{"formula": "CoMn", "sg": "Amm2", "xc": "DFT-PBEsol", "DOS within ~0.4 eV of EF [states/eV per atom]": 1.291, "largest atomic spin magnetic moment [Bohr magnetons]": 0.748}
{"formula": "Se6SnWZr", "sg": "P3m1", "case": "under an applied pressure of 6 GPa", "xc": "rev-vdW-DF2", "relative volume change [%]": -11.45}